Formula & Symmetry & Case & Functional & avg. NN distance r$_{NN}$ [Å] & Distance between the top and bottom atomic planes of the slab [Å] & Minimum nearest-neighbour distance [Å] \\
\hline
Ti$_{4}$CN$_{3}$(010) & #12 & 7.5 Å thick layer & PBEsol & 2.022 & 6.072 & 1.965 \\